Task: estimate the r²SCAN ΔSCF on r²SCAN+rVV10 geometries result for a Zr atom (in C8H25N4Zr; bonded to 4 N, and to O of the surface) of reacted Zr(NMe2)4 (turned into C8H25N4Zr (with H from the slab, on O)) on Si(100)(2×1) with 0.5 ML OH and 0.5 ML H paired on each dimer, with OH confined to one side of the row (surface concentration Γ = 0.85 nm⁻²) (remark: not checked against measurements; other products may be lower; less sure for a transition metal in a compound).
Answer: initial-state part of the Zr 3d5/2 shift (relative to Zr bonded to 4 N in gaseous Zr(NMe2)4) 0.93 eV